Simulation summary

Formula	Symmetry	Theory	Result
Er2Cu2Pb	Cmmm	r2SCAN	bulk modulus 77 GPa
cubic V2MoRe	Fm-3m	r2SCAN	density 11.38 g/cm³; energy above competing phases -12 meV/atom; cohesive energy 5.90 eV/atom; states at Fermi level 0.46 per eV per atom
tetragonal BeCdGe2P4	I-4	r²SCANh	calculated band gap 1.77 eV
cubic NaAu3O4	Pm-3n	r²SCANh	volume 12.9 Å³/atom